DFT results

At the VASP (PBE) level, Pb in Ag at 320 °C and −1.5 GPa (remark: positive pressure is hydrostatic tension) shows a vacancy–solute binding energy of 0.321 eV, an impurity–vacancy exchange barrier of 0.308 eV, a hopping attempt frequency of 1.41 THz and a log base 10 of the solute diffusivity in square centimeters per second of -13.34. According to r²SCAN+rVV10, tetragonal CuCsO (space group I4/mmm) has a formation energy of -1.09 eV atom⁻¹. According to DFT-r2SCAN, trigonal GaNi2MgGe (space group P3m1) has a D_calc of 6.61 g/cc, a cohesive energy per atom of 3.86 eV atom⁻¹ and a density of states at the Fermi energy of 0.284 per eV per atom. At the DFT-r2SCAN level, hexagonal Ti3MgC2 (space group P6_3/mmc) shows a net magnetic moment μ of 0.00 μB/atom. At the r²SCAN+rVV10 level, AuPbSn (space group P63mc) shows a cell volume per atom of 25.9 Å³ per atom. At the DFT-r2SCAN level, Li2BaCaH6 (space group P4/mmm) shows a formation energy of -0.56 eV atom⁻¹. At the r²SCAN+rVV10 level, a (110)-oriented surface of orthorhombic CoTh2Si3 (space group Imm2) (spin-restricted) shows an E_surf of 1.71 J/m^2. According to DFT-r2SCAN, rhombohedral ReNaN2 (space group R3m) has a bulk modulus of 197 GPa.